Calculated properties

[r²SCAN] CaZn2AsP in P2/m: magnetization M = 0.00 Bohr magnetons per atom
[r²SCAN] Sr3Hg2Te2 in R-3m: magnetization M = 0.00 Bohr magnetons per atom
[r²SCAN] LiBrO3 in P6_3: magnetization M = 0.00 Bohr magnetons per atom
[r²SCAN] Tc2Pd4N in P3m1: magnetization M = 0.00 Bohr magnetons per atom
[r²SCAN] YScRu2Rh2 in Imm2: magnetization M = 0.00 Bohr magnetons per atom
[r2SCAN+rVV10] TaO2F in Pmma: magnetization M = 0.00 Bohr magnetons per atom
[r²SCAN] LuAg4 in I4/m: magnetization M = 0.00 Bohr magnetons per atom
[r2SCAN+rVV10] BaAl4O7 in Pnma: magnetization M = 0.00 Bohr magnetons per atom
[r2SCAN+D4] CH3O2N in P-1: magnetization M = 0.00 Bohr magnetons per atom
[r2SCAN+rVV10] CdGaAlTe4 in I-4: magnetization M = 0.00 Bohr magnetons per atom
[GGA-PBEsol] niobium dioxide in Pbcn: magnetization M = 0.00 Bohr magnetons per atom
[r2SCAN+rVV10] MgMnGe in P4/nmm: magnetization M = 0.00 Bohr magnetons per atom
[r2SCAN+rVV10] KGeBrF2 in P21: magnetization M = 0.00 Bohr magnetons per atom
[r2SCAN+D3] bismuth tantalate in Cmc2_1: magnetization M = 0.00 Bohr magnetons per atom
[GGA-PBE] kotulskite (palladium monotelluride) in P6_3/mmc: magnetization M = 0.00 Bohr magnetons per atom
[r²SCAN] Th2S in R-3m: magnetization M = 0.00 Bohr magnetons per atom
[r2SCAN+rVV10] BaSn3 in P6_3/mmc: magnetization M = 0.00 Bohr magnetons per atom
[r2SCAN+rVV10] Li2PtH4 in I4/mmm: magnetization M = 0.00 Bohr magnetons per atom
[r²SCAN] potassium trichlorostannate in R3c: magnetization M = 0.00 Bohr magnetons per atom
[r2SCAN+rVV10] Li2CuBr2Cl in P3m1: magnetization M = 0.00 Bohr magnetons per atom
[r²SCAN] Cs2LiAlF6 in P-3m1: magnetization M = 0.00 Bohr magnetons per atom
[GGA-PBEsol] PdCuAuZn in Pmmm: magnetization M = 0.00 Bohr magnetons per atom
[r2SCAN+rVV10] CaCd3O4 in Pm-3m: magnetization M = 0.00 Bohr magnetons per atom
[GGA-PBEsol] Y3Al2 in P4/mbm: magnetization M = 0.00 Bohr magnetons per atom